LaGaOSe₂ (Pca2₁, No. 29) by HSE06 hybrid DFT => calculated bandgap energy 2.61 eV
Rb₂HgSe (Fm-3m, No. 225), lattice fixed to that of Cs₂HgSe by M06-SX => calculated bandgap energy 2.48 eV
LaLu₂Ga₂ (I4/mmm, No. 139) by r2SCAN meta-GGA => calculated bandgap energy 0.00 eV
hcp platinum by r2SCAN meta-GGA => calculated bandgap energy 0.00 eV [experiment: Pt (phase not stated): band gap 0 eV (a metal, no gap)]
BeCdO₂ (I-42d, No. 122) by N12-SX => calculated bandgap energy 2.97 eV
InSnBi (F-43m) by sX-LDA => calculated bandgap energy 0.00 eV
CdZn₂SSe₂ (Cm, No. 8), +2% strain applied along the [100] axis by DD-r²SCANH => calculated bandgap energy 2.45 eV
Ag₄ICl₃ (Pm-3m, No. 221) by HSE06 hybrid DFT => calculated bandgap energy 1.90 eV
TlHfS₂Cl (P2₁/m, No. 11), +1.5% strain applied along the [010] axis by HISS => calculated bandgap energy 2.58 eV
SrCaSeTe (R3m) by HSE06 hybrid DFT => calculated bandgap energy 2.47 eV
CaInSI (R3m) by HSE06 hybrid DFT => calculated bandgap energy 2.40 eV
Sc2Mn2RuSn (C2/m) by r²SCAN+rVV10 => calculated bandgap energy 0.00 eV
GaAl₄N₂P₃ (I-4m2, No. 119), (001) biaxial strain, ε = -1.6% by HISS+SOC => calculated bandgap energy 0.78 eV
SnZnSeTe (Pmn21) by optB86b-vdW => calculated bandgap energy 0.86 eV
Ba2Mg3Ga (R-3m) by HSE06 hybrid DFT => calculated bandgap energy 0.00 eV
Ti₃AlN₄ (Pm-3m, No. 221) by PBEsol+DMFT => calculated bandgap energy 0.00 eV
diindium pentatelluride (C2/m, No. 12), +1.5% strain applied along the [010] axis by rVV10 => calculated bandgap energy 0.46 eV
Cu₂CdGeTe₂Se₂ (C2, No. 5) by PBE0 => calculated bandgap energy 1.45 eV
LiTiRhSi (F-43m, No. 216) by HSE06 hybrid DFT => calculated bandgap energy 1.84 eV
LuIn₂AuO₆ (P-1, No. 2) by DFT (PBEsol) => calculated bandgap energy 1.62 eV
rock salt barium monoxide (Fm-3m, No. 225), +1% (110) biaxial strain, out-of-plane dimension fixed by DD-r²SCANH => calculated bandgap energy 4.22 eV [experiment: unstrained BaO (Fm-3m): band gap 4.2 eV (single crystal)]
In₃Ga₂As₂Bi₃ (R3m, No. 160), lattice fixed to that of In₃Ga₂As₂Sb₃ by HSE06 hybrid DFT => calculated bandgap energy 0.00 eV
rutile germanium oxide (P4₂/mnm, No. 136), uniaxial [110] strain of +2.4%, laterally clamped by GLLB-SC => calculated bandgap energy 3.29 eV [experiment: unstrained GeO2 (rutile, P42/mnm): band gap 4.68 eV]
Ga₂Al₂N₃Sb (Cm, No. 8) by HSE06 hybrid DFT => calculated bandgap energy 0.00 eV